| crystal | space group | case | theory | result | observed |
|---|---|---|---|---|---|
| rocksalt yttrium monosulfide (001) surface | No. 225 | t_film = 10.9 Å | DFT-LDA | work function 2.82 eV | - |
| Pb4S3Se | R-3m | (10-10) surface, 4.9 Å film | PET-MAD-S 1.6 (machine-learned potential) | surface energy 0.28 J/m² | - |
| 4H-Ag | P63/mmc | (0001) surface, 12.1 Å film | DFT (PBE) | surface energy 0.72 J/m² | Ag (Fm-3m): mean surface energy = 1.14 J/m² |
| HfSnSe2Te2 | No. 6 | neutral missing Se atom (VSe) (next to 1 Hf and 2 Sn), periodic cell with 24 atoms | r2SCAN+D3(BJ) | density of states within about 0.4 eV of the Fermi level 0.267 states/eV per atom | - |
| AlBAsSb | R3m | (11-20) surface, 5.8 Å film | DFT (PBE) | mean distance to the nearest neighbour 2.214 Å; distance between the film's outermost nuclei 4.508 Å; shortest distance between two atoms 2.031 Å | - |
| K2La2SiC3O12 | No. 6 | - | DFT (PBEsol) | electron effective mass 1.00 electron masses | - |
| NbCoTe2 | P21/c | sheet, 2 layers | PBE+D3(BJ) | work function 4.39 eV | - |
| Sb2Se3 (antimony selenide) | No. 62 | two-dimensional crystal, 1 layer thick | SevenNet-l3i5+D3(BJ) (machine-learned potential) | cleavage energy 0.55 J/m² | - |